DFT results

formula, space group, case, method, remark, a_iso(¹¹⁹Sn) [MHz], A_dip(¹¹⁹Sn) (A∥ = A_iso + 2A_dip) [MHz]
rutile SnO2, P42/mnm, "Mo on Sn's site, charge 0, spin 1, about C2h symmetry, nucleus: Sn with 6 O at 2.06 to 2.09 Å, 3.72 Å from the atom with the most spin, mean of 4 alike", HSE, the isotropic part lacks core polarization, -102, -3.51